Calculated properties

formula & symmetry & case & method & remark & result \\
\hline
reaction tmeda* → CH3N(CH2)CH2CH2N(CH3)CH3* + H* on Al/Ni-terminated NiAl(110) & - & tmeda: tetramethylethylenediamine & harmonic transition-state theory on rev-vdW-DF2 & this method missed its lab check on barriers & decadic logarithm of the forward rate coefficient in s⁻¹ at 200 °C 0.7; decadic logarithm of the forward rate coefficient in s⁻¹ at 300 °C 2.9; decadic logarithm of the forward rate coefficient in s⁻¹ at 400 °C 4.4; log10 of the backward rate constant in site⁻¹ s⁻¹ at 300 °C and unit coverages 5.5; log₁₀ of the surface reaction probability per collision from the gas phase at 300 °C -4.1 \\
neutral Ar atom interacting with a neutral Rh atom in vacuum & - & lowest electronic state found, spin-unrestricted & scalar-relativistic r²SCAN & - & spin-squared expectation value ⟨S²⟩ at 0.6 Å 0.75; spin-squared expectation value ⟨S²⟩ at 0.7 Å 0.75; spin-squared expectation value ⟨S²⟩ at 0.8 Å 0.75; spin-squared expectation value ⟨S²⟩ at 0.9 Å 0.76; spin-squared expectation value ⟨S²⟩ at 1 Å 0.76; spin-squared expectation value ⟨S²⟩ at 1.1 Å 0.76 \\
NO adsorbed on the bare (111) facet of Rh & - & coverage 1.01 per nm², intact & rev-vdW-DF2 & the same calculation in r2SCAN+rVV10 missed its lab check & adsorbate binding energy E$_b$ (more negative = stronger binding) -2.66 eV \\
reaction MoH2(cyclo[C(CHCH3)CHCHCHCH])(EtCp)* → MoH2(EtCp)* + cyclo[C(CHCH3)CHCHCHCH]* on Mo(110) & - & - & r²SCAN+rVV10//rev-vdW-DF2 & the same calculation in rev-vdW-DF2 missed its lab check & reaction barrier measured from the adsorbed reactant 0.25 eV \\
aqueous oxidation of the Si-Si bond of SiH2(OH)-Si(GeH3)3 (a cluster model of SiGe) by peracetic acid & - & 3 further explicit waters, etchant at 1 mol/L, multistep oxidation & ωB97M-V/C-PCM//B3LYP-D4 & this method missed its lab check & Gibbs free energy of association of the separated reactants into the reactant complex at 25 °C 29.8 kJ/mol; ΔG(separated reactants → intermediate adduct) at 25 °C 92.0 kJ/mol; Gibbs free energy change from the free reactants to the second transition state (Si–O bond forms as the Si–Si and O–O bonds break) at 25 °C 88.4 kJ/mol; ΔG(separated reactants → product complex) at 25 °C -485.3 kJ/mol \\
rutile titanium(IV) oxide & P4$_2$/mnm & oxygen-site chlorine & hybrid DFT (HSE06) & a further charge may be stable; this method missed its lab check & highest stable charge state 1 e; lower limit of the stable charge states 0.00 e \\
InAs (indium monoarsenide) & F$\bar{4}$3m & coherent twin boundary with (111) as the twin plane, a rotation twin & HSE06 on r²SCAN geometries & - & electron potential energy discontinuity at the fault, positive if higher on the cation-face side 0.014 eV \\
diamond-cubic Ge & Fd-3m & interstitial Cr, in its lowest form at each charge & DD-r²SCAN & - & relaxation volume in charge state +1 with the Fermi level at the valence band maximum 13.5 Å^3; V$_{rel}$ (q = +1, E$_F$ = CBM) 21.3 Å^3; ∂E^f/∂ε$_{biax}$, (001) plane, tensile ε > 0, q = +1, E$_F$ = VBM -81 meV/%; formation energy strain slope, uniaxial tension ∥ [110], q = +1, E$_F$ − E$_{VBM}$ = 0 -40 meV/% \\
unmodified (001) face of monoclinic-phase HfO$_2$ & - & etch step *HfF + HF(g) → *HfF-F + H (on 1 O) (HF splitting its H-F bond; once the site has reacted with 1 HF), 1.06 nm² cell & r²SCAN+rVV10 & the surface is metastable, as it has a lower form & Hf-F distance of the newly formed bond in the product 2.13 Å \\
non-crystalline Al$_2$O$_3$ with an areal fluorine density of 7.2 atoms nm⁻² & - & MoOCl4 adsorbed, 1.11 nm² cell & transition-state theory on optB88-vdW//r²SCAN+rVV10 & not checked against measurements; includes a rearrangement of the surface; one patch of a glass that a learned potential made; the slab has a lower form & Arrhenius parameter E$_a$ of molecular desorption at 250 °C 1.18 eV; log10 of the molecular desorption rate constant in s⁻¹ at 150 °C 3.2; log10 of the molecular desorption rate constant in s⁻¹ at 250 °C 5.9; log10 of the molecular desorption rate constant in s⁻¹ at 350 °C 7.7; log10 of the molecular desorption rate constant in s⁻¹ at 450 °C 9.0 \\
gaseous WOBr2 & - & name: dibromooxotungsten & B2GP-PLYP-D3(BJ)//ωB97X-D3(BJ) & not checked against measurements; a ground state's spin is unsure & vertical IP 8.51 eV; first adiabatic ionization energy 8.31 eV; electron affinity (vertical) 1.94 eV; adiabatic electron affinity 2.01 eV \\
the reaction SiClOH* → SiOH* + Cl* on Si-terminated hexagonal MoSi2(10-11) & - & - & r²SCAN+rVV10//rev-vdW-DF2 & not checked against measurements & reaction energy E$_{rxn}$, non-interacting separate adsorbates -0.38 eV \\